Simulation summary

crystal & case & functional & ¹¹B isotropic HFCC [MHz] & A$_{dip}$(¹¹B) (A∥ = A$_{iso}$ + 2A_dip) [MHz] & ¹¹B quadrupolar coupling constant C$_Q$ [MHz] & atomic spin population (Voronoi partitioning) [electrons] \\
\hline
hexagonal boron nitride & carbon dopant on a nitrogen site paired with a boron-on-nitrogen antisite defect, at the measured lattice, charge 0, spin 1/2, about C1 symmetry, nucleus: B with 2 N at 1.44 to 1.48 Å and 1 B at 1.76 Å, 1.76 Å from the atom with the most spin & PBEsol on HSE06 geometries & 34.5 & 8.01 & 3.04 & 0.114 \\